With r²SCAN+U, we obtain for trigonal AgNiO6Pu (P-31c) a net moment of 0.11 μB per atom. With r2SCAN, we obtain for triclinic AgBaCd2F8 (P-1) a volume of 15.4 Å³ per atom. With r²SCAN+rVV10, we obtain for rhombohedral Cs3NpPm3S8 (R-3m) an electrons per atom (filled shells, S 3p) of 4.8 and a band centre from the valence band top (filled shells, S 3p) of -1.91 eV. With r2SCAN, we obtain for monoclinic Ca2NiSn3 (Cm) a resistivity times mean free path along worst axis of 22.8 ×10⁻¹⁶ Ω m². Calculations on MgCo6GaC2 (Fm-3m) with r2SCAN yield a volume of 10.5 Å³ per atom. With r2SCAN, we obtain for tetragonal Fe2Pt9V (P4/mmm) a shear modulus of 102 GPa, a Young's modulus of 270 GPa, a Poisson ratio of 0.32, a density of 18.1 g/cm³, a hydrostatic bulk modulus of 252 GPa and a universal anisotropy index of 0.29. Calculations on tetragonal MgSnTh (I4/mmm) with r2SCAN yield a mean Bader charge (Th) of 1.27 e, a mean Bader charge (Mg) of 1.18 e and a mean Bader charge (Sn) of -2.45 e. With r²SCAN+rVV10 shifted to the HSE06 gap, we obtain for tetragonal FSb3Sr5 (I4/mcm) a refractive index at 589 nm (across c) of 3.58 and a refractive index at 589 nm (along c) of 3.51.